Relaxed structures from a DFT study of Cl substituting for W at the coincidence interface of tetragonal WSi2(110) with Ti-terminated TiN(111)

They can include metastable forms and reference structures, such as a clean host or a free molecule. Learned potentials proposed many of the starting structures, and made any amorphous part.

A slab (ClN27Si48Ti36W23, net moment 4.3 μB), relaxed in r2SCAN with the first 30 atoms held:
135
Lattice="9.0291 0 0 4.4596 7.8509 0 0 0 33.88" pbc="T T F"
N 1.391 0.818 12.52
N 4.408 0.818 12.522
N 7.414 0.821 12.527
N 2.881 3.44 12.522
N 5.901 3.442 12.517
N 8.901 3.417 12.461
N 4.369 6.053 12.527
N 7.361 6.063 12.461
N 10.404 6.063 12.454
Ti 8.886 5.18 13.422
Ti 10.402 2.576 13.632
Ti 7.371 7.783 13.632
Ti 4.413 2.576 13.725
Ti 7.414 2.59 13.675
Ti 5.907 5.179 13.675
Ti 11.871 5.183 13.668
Ti 10.363 7.774 13.668
Ti 13.374 7.792 13.751
Si 8.937 2.497 15.885
Si 11.16 3.834 15.91
Si 6.61 3.855 15.916
Si 6.579 6.549 15.885
Si 11.193 6.523 15.89
Si 8.839 7.822 15.91
W 6.65 1.259 16.034
W 4.373 5.172 16.034
W 8.887 5.18 15.976
W 2.151 1.26 16.056
Si 4.372 2.553 16.194
Si 13.402 7.808 16.215
Cl 10.399 6.06 4.718
Ti 10.424 2.537 6.51
Ti 4.393 2.565 6.507
Ti 7.411 2.562 6.508
Ti 5.882 5.19 6.508
Ti 8.883 5.178 6.508
Ti 11.921 5.173 6.505
Ti 7.348 7.822 6.51
Ti 10.38 7.822 6.506
Ti 13.416 7.817 6.509
N 2.902 1.696 7.625
N 5.908 1.715 7.615
N 8.916 1.694 7.621
N 4.402 4.302 7.615
N 7.376 4.301 7.609
N 10.406 4.31 7.586
N 5.869 6.927 7.621
N 8.881 6.931 7.586
N 11.894 6.93 7.59
Ti 1.398 0.821 8.835
Ti 4.412 0.819 8.818
Ti 7.414 0.82 8.824
Ti 2.885 3.444 8.818
Ti 5.894 3.438 8.82
Ti 8.905 3.441 8.8
Ti 4.368 6.054 8.824
Ti 7.383 6.055 8.8
Ti 10.393 6.057 8.796
N 8.893 5.184 10.041
N 4.398 2.568 10.085
N 7.403 2.556 10.064
N 10.416 2.558 10.067
N 5.872 5.186 10.064
N 11.911 5.188 10.063
N 7.362 7.806 10.067
N 10.387 7.805 10.062
N 13.384 7.798 10.075
Ti 2.905 1.699 11.334
Ti 5.899 1.695 11.348
Ti 8.917 1.697 11.311
Ti 4.38 4.304 11.348
Ti 7.373 4.299 11.27
Ti 10.42 4.304 11.268
Ti 5.873 6.927 11.312
Ti 8.883 6.946 11.268
Ti 11.88 6.922 11.314
Si 5.533 0.597 18.247
Si 7.779 1.912 18.246
Si 3.245 4.527 18.247
Si 7.77 4.53 18.205
Si 5.498 5.831 18.246
Si 10.004 5.83 18.205
Si 1.036 0.61 18.314
Si 3.251 1.9 18.304
W 5.529 3.226 18.279
W 10.026 3.22 18.25
W 7.745 7.139 18.25
W 12.243 7.134 18.28
W 6.659 1.248 20.526
W 2.143 1.255 20.547
Si 4.403 2.571 20.547
Si 8.909 2.574 20.523
Si 6.636 3.87 20.542
Si 11.14 3.87 20.52
W 4.367 5.186 20.526
W 8.885 5.179 20.528
Si 6.632 6.487 20.523
Si 11.133 6.487 20.543
Si 8.861 7.787 20.52
Si 13.371 7.79 20.546
Si 1.026 0.605 22.807
Si 5.533 0.609 22.796
Si 3.273 1.913 22.833
Si 7.771 1.912 22.797
W 5.515 3.218 22.777
W 10.028 3.216 22.794
Si 3.256 4.522 22.796
Si 7.759 4.524 22.823
Si 5.494 5.824 22.797
Si 9.996 5.826 22.799
W 7.743 7.143 22.794
W 12.256 7.141 22.816
W 6.65 1.264 25.046
W 4.377 5.169 25.046
W 2.162 1.266 25.066
Si 8.912 2.566 25.073
Si 11.143 3.868 25.073
W 8.864 5.167 25.064
Si 6.626 6.494 25.073
Si 11.136 6.489 25.095
Si 8.86 7.79 25.073
Si 13.378 7.794 25.096
Si 4.436 2.59 25.157
Si 6.593 3.845 25.155
W 10.028 3.217 27.213
W 7.743 7.142 27.213
W 12.257 7.142 27.219
Si 5.574 0.577 27.305
Si 7.778 1.86 27.305
Si 3.248 4.574 27.305
Si 5.452 5.856 27.305
Si 1.063 0.626 27.401
Si 3.231 1.888 27.363
Si 7.796 4.545 27.362
Si 9.964 5.807 27.4
